First-principles data

According to r²SCAN+rVV10, polar orthorhombic (Pca21) HfO$_2$ with Sr on 3.12% of the cation sites and compensating vacancies on 1.56% of the O sites (clamped to the polar phase's (001) plane at +1% biaxial strain, in its own lowest orientation, one quasi-random Hf31SrO63 cell) has a mean Bader net atomic charge on strontium of 1.59 e, a mean Bader net atomic charge on hafnium of 2.73 e and a mean Bader net atomic charge on oxygen of -1.37 e. According to r²SCAN+rVV10, vacancy-compensated ZrO$_2$:Sr (space group Pca21, 6.25 at.% Sr on a cation basis, 3.12% of O sites empty, dopants filling neighboring cation planes ⊥ c in turn) (stress-free, Zr30Sr2O62 cell) has a mean Bader net atomic charge on strontium of 1.59 e, a mean Bader net atomic charge on zirconium of 2.68 e and a mean Bader net atomic charge on oxygen of -1.35 e. At the r²SCAN+rVV10 level, tetragonal (P42/nmc) HfO2 with Sr on 6.25% of the cation sites and compensating vacancies on 3.12% of the O sites, with the dopants filling adjacent cation planes in turn, normal to the polar phase's b axis (stress-free, Hf30Sr2O62 cell) (remark: the tetragonal cell is distorted, and is tetragonal only on average) shows a mean Bader net atomic charge on strontium of 1.61 e, a mean Bader net atomic charge on hafnium of 2.73 e and a mean Bader net atomic charge on oxygen of -1.37 e. At the r²SCAN+rVV10 level, tetragonal (P42/nmc) Hf$_{0.5}$Zr$_{0.5}$O$_2$:Sr with Sr at a cation-site fraction of 9.38% and compensating V_O at an O-site fraction of 4.69% (stress-free, one quasi-random Zr15Hf14Sr3O61 cell) (remark: the tetragonal cell is distorted, and is tetragonal only on average; nearer to cubic than to tetragonal) shows a mean Bader net atomic charge on strontium of 1.60 e, a mean Bader net atomic charge on hafnium of 2.73 e, a mean Bader net atomic charge on zirconium of 2.69 e and a mean Bader net atomic charge on oxygen of -1.37 e. At the r²SCAN+rVV10 level, tetragonal (P42/nmc) ZrO$_2$:Sr with Sr at a cation-site fraction of 3.12% and compensating V_O at an O-site fraction of 1.56% (clamped to the polar phase's (111) plane at 0% biaxial strain, in its own lowest orientation, one quasi-random Zr31SrO63 cell) shows a mean Bader net atomic charge on strontium of 1.60 e, a mean Bader net atomic charge on zirconium of 2.69 e and a mean Bader net atomic charge on oxygen of -1.35 e. According to r²SCAN+rVV10, tetragonal (P42/nmc) Hf$_{0.5}$Zr$_{0.5}$O$_2$:Sr with Sr at a cation-site fraction of 6.25% and compensating V_O at an O-site fraction of 3.12% (clamped to the polar phase's (111) plane at 0% biaxial strain, in its own lowest orientation, one quasi-random Hf15Zr15Sr2O62 cell) (remark: the tetragonal cell is distorted, and is tetragonal only on average) has a mean Bader net atomic charge on strontium of 1.60 e, a mean Bader net atomic charge on hafnium of 2.73 e, a mean Bader net atomic charge on zirconium of 2.69 e and a mean Bader net atomic charge on oxygen of -1.36 e. At the r²SCAN+rVV10 level, antipolar orthorhombic (Pbca) HfO2 with Sr on 3.12% of the cation sites and compensating vacancies on 1.56% of the O sites (stress-free, one quasi-random Hf31SrO63 cell) shows a mean Bader net atomic charge on strontium of 1.60 e, a mean Bader net atomic charge on hafnium of 2.73 e and a mean Bader net atomic charge on oxygen of -1.37 e. According to r²SCAN+rVV10, Sr-doped m-Hf$_{0.5}$Zr$_{0.5}$O$_2$ (P21/c), 3.12 cat% Sr, with 1.56% compensating O vacancies (clamped to the polar phase's (001) plane at +3% biaxial strain, in its own lowest orientation, one quasi-random Zr16Hf15SrO63 cell) has a mean Bader net atomic charge on strontium of 1.59 e, a mean Bader net atomic charge on hafnium of 2.72 e, a mean Bader net atomic charge on zirconium of 2.68 e and a mean Bader net atomic charge on oxygen of -1.35 e.